Calculated properties

Task: estimate the optB86b-vdW result for the (110) surface of FeAl (space group Pm-3m) (10.2 Å film).
Answer: magnetic moment 0.62 μB per atom

Task: estimate the optB86b-vdW result for H₄MnO₂BrCl (space group Cm, #8) (remark: not the ground state).
Answer: magnetic moment 0.56 μB per atom

Q: What does DFT-PBE give for a (101) slab of potassium iron arsenide KFe₂As₂ (space group I4/mmm, #139) (t_film = 7.2 Å)?
A: The magnetic moment is 0.66 μB per atom.

Q: What does DFT-PBEsol give for the iron indium carbide Fe₃InC (space group Pm3̄m, #221)?
A: The magnetic moment is 0.65 μB per atom.

Q: What does HSE03 give for a sheet of CoCrS2Br2 (space group Pmm2) (2 layers)?
A: The magnetic moment is 0.50 μB per atom.

Task: estimate the DFT-PBE result for Fe₂Ni intermetallic (space group P3̄m1, #164).
Answer: magnetic moment 1.97 μB per atom

Q: What does DFT-r2SCAN give for a 2D sheet of FeOCl (iron(III) oxychloride) (space group Pmmn, #59) (thickness of 3 layers) (remark: not the ground state)?
A: The magnetic moment is 1.67 μB per atom.

Q: What does DFT (LDA) give for B20 MnSi (space group P213)?
A: The magnetic moment is 0.35 μB per atom.
In the lab, it shows a saturation moment per atom of 0.2 μB (B20, spontaneous moment per Mn; helimagnetic in zero field).